Mn<sub>5</sub>Fe [Amm2] by TM => electronic density of states near the Fermi level (within about 0.2 eV) 1.251 states/eV per atom
HfSnSe<sub>2</sub>Te<sub>2</sub> [C2/m] by DFT-LDA => electronic density of states near the Fermi level (within about 0.2 eV) 0.460 states/eV per atom
Ti<sub>3</sub>Ni<sub>4</sub> [I4/mmm], on the lattice of Ti3Pd4 by DFT (PBEsol) => electronic density of states near the Fermi level (within about 0.2 eV) 1.032 states/eV per atom, G<sub>Hill</sub> 37.98 GPa, Hill-averaged Young's modulus 92.46 GPa, stiffness matrix element C11 94.54 GPa, stiffness matrix element C12 52.78 GPa, stiffness matrix element C13 26.20 GPa
NiAg<sub>3</sub>O<sub>6</sub> [Cmmm], on the lattice of NiCu3O6 by vdW-DF => electronic density of states near the Fermi level (within about 0.2 eV) 0.780 states/eV per atom
TaMoC<sub>2</sub> [P-6m2] by WC => electronic density of states near the Fermi level (within about 0.2 eV) 0.515 states/eV per atom, mean Fermi speed 3.604 10⁵ m/s
TiSTe [P3m1], +2.4% biaxial strain in the (0001) plane by DFT-LDA => electronic density of states near the Fermi level (within about 0.2 eV) 0.478 states/eV per atom
NbPt<sub>2</sub> [Immm] by DFT (PBEsol) => electronic density of states near the Fermi level (within about 0.2 eV) 0.531 states/eV per atom, mean Fermi speed 6.276 10⁵ m/s
L12 VRh<sub>3</sub>, +2.4% biaxial strain in the (111) plane by TM => electronic density of states near the Fermi level (within about 0.2 eV) 0.615 states/eV per atom, mean Fermi speed 4.621 10⁵ m/s, ΔE vs. the undeformed cell 27.64 meV/atom, average in-plane stress (tensile positive) 13.46 GPa
MnNi<sub>6</sub>Sn [P4/mmm] by DFT (PBEsol) => electronic density of states near the Fermi level (within about 0.2 eV) 0.980 states/eV per atom, degree of spin polarisation around E<sub>F</sub> -9.67 %, largest local magnetic moment (spin contribution) 3.080 μ_B
Ti<sub>6</sub>MoFe [I4/mmm], +2.25% uniaxial strain along [001] by TPSS => electronic density of states near the Fermi level (within about 0.2 eV) 1.366 states/eV per atom
Hf<sub>3</sub>NbMn<sub>4</sub> [Pmmm] by BEEF-vdW => electronic density of states near the Fermi level (within about 0.2 eV) 1.057 states/eV per atom
Au<sub>3</sub>Cu [Pmmn], +1.6% biaxial strain in the (001) plane, other dimensions held by DFT (PBEsol) => electronic density of states near the Fermi level (within about 0.2 eV) 0.322 states/eV per atom, ΔE vs. the undeformed cell 8.957 meV/atom, average in-plane stress (tensile positive) 5.230 GPa
IrO2 [P42/mnm] by DFT (PBEsol) => electronic density of states near the Fermi level (within about 0.2 eV) 0.477 states/eV per atom
ordered RuOI<sub>1.5</sub>Br<sub>0.5</sub> [C2] by r2SCAN+rVV10 (remark: doubtful) => electronic density of states near the Fermi level (within about 0.2 eV) 0.473 states/eV per atom
rock-salt InP [Fm-3m], +1.6% uniaxial strain along [110] by DFT-LDA => electronic density of states near the Fermi level (within about 0.2 eV) 0.542 states/eV per atom, mean Fermi speed 7.558 10⁵ m/s, ΔE vs. the undeformed cell 1.453 meV/atom, uniaxial stress (+ tensile, − compressive) 1.356 GPa
UCuP<sub>2</sub> [I4/mmm], +3% biaxial strain in the (001) plane by HSE12s => electronic density of states near the Fermi level (within about 0.2 eV) 0.197 states/eV per atom, degree of spin polarisation around E<sub>F</sub> 24.75 %, largest local magnetic moment (spin contribution) 1.846 μ_B